Formula & System & Theory & Remark & Result \\
\hline
gaseous thd & name: the neutral radical of the 2,2,6,6-tetramethyl-3,5-heptanedionato ligand & G0W0@ωB97X-D3(BJ)//ωB97X-D3(BJ) & not checked against measurements & E$_{B}$ of occupied level 13 (numbered from the HOMO, degenerate levels grouped) 14.1 eV; E$_{B}$ of occupied level 14 (numbered from the HOMO, degenerate levels grouped) 14.5 eV; E$_{B}$ of occupied level 15 (numbered from the HOMO, degenerate levels grouped) 14.7 eV; E$_{B}$ of occupied level 16 (numbered from the HOMO, degenerate levels grouped) 15.1 eV; E$_{B}$ of occupied level 17 (numbered from the HOMO, degenerate levels grouped) 15.3 eV; E$_{B}$ of occupied level 18 (numbered from the HOMO, degenerate levels grouped) 15.5 eV \\
gaseous SiH2(nPr) & name: dihydrido(propyl)silicon & G0W0@ωB97X-D3(BJ)//ωB97X-D3(BJ) & not checked against measurements & E$_{B}$ of occupied level 13 (numbered from the HOMO, degenerate levels grouped) 17.3 eV; E$_{B}$ of occupied level 14 (numbered from the HOMO, degenerate levels grouped) 19.8 eV; E$_{B}$ of occupied level 15 (numbered from the HOMO, degenerate levels grouped) 22.3 eV; E$_{B}$ of occupied level 16 (numbered from the HOMO, degenerate levels grouped) 25.0 eV \\
gaseous SeOF & name: fluorooxoselenium & G0W0@ωB97X-D3(BJ)//ωB97X-D3(BJ) & not checked against measurements & E$_{B}$ of occupied level 13 (numbered from the HOMO, degenerate levels grouped) 31.9 eV; E$_{B}$ of occupied level 14 (numbered from the HOMO, degenerate levels grouped) 37.2 eV \\
gaseous MnCp(C2Me2)(CO) & name: (2-butyne)(carbonyl)(cyclopentadienyl)manganese & G0W0@ωB97X-D3(BJ)//ωB97X-D3(BJ) & not checked against measurements; a ground state's spin is unsure & E$_{B}$ of occupied level 13 (numbered from the HOMO, degenerate levels grouped) 10.3 eV; E$_{B}$ of occupied level 14 (numbered from the HOMO, degenerate levels grouped) 13.0 eV; E$_{B}$ of occupied level 15 (numbered from the HOMO, degenerate levels grouped) 13.6 eV; E$_{B}$ of occupied level 16 (numbered from the HOMO, degenerate levels grouped) 13.9 eV; E$_{B}$ of occupied level 17 (numbered from the HOMO, degenerate levels grouped) 13.9 eV; E$_{B}$ of occupied level 18 (numbered from the HOMO, degenerate levels grouped) 14.4 eV \\